When an added Sb atom in a-Ni<sub>50</sub>Ta<sub>50</sub> (largest-void insertion with ionic relaxation, mean of the per-site values) is calculated with PBEsol on r2SCAN geometries (remark: not checked against measurements; a learned potential made the glass; other atoms move most in some hops), the E<sub>sol</sub> at the TS of the minimum-barrier hop (vs. bulk Sb) is 2.45 eV.

When an added Pt atom in a-Ta<sub>39</sub>Al<sub>14</sub>N<sub>47</sub> (largest-void insertion with ionic relaxation, mean of the per-site values) is calculated with DFT (r2SCAN) (remark: this method missed its lab check; a learned potential made the glass; an estimate, as the glass settled further at some sites; other atoms move most in some hops; single hops understate the barrier to diffusion), the E<sub>sol</sub> at the TS of the minimum-barrier hop (vs. bulk Pt) is 2.11 eV.

We ran PBEsol on r2SCAN geometries on an extra Ga atom in amorphous Ni55W45 (relaxed from the largest voids, mean over sites) (remark: not checked against measurements; a learned potential made the glass; other atoms move most in some hops) and found that its E<sub>sol</sub> at the TS of the minimum-barrier hop (vs. bulk Ga) is 1.88 eV.

When an added Ni atom in a-Ni<sub>55</sub>W<sub>45</sub> (largest-void insertion with ionic relaxation, mean of the per-site values) is calculated with PBEsol on r2SCAN geometries (remark: not checked against measurements; a learned potential made the glass; a lower path may be missing), the E<sub>sol</sub> at the TS of the minimum-barrier hop (vs. bulk Ni) is 1.79 eV.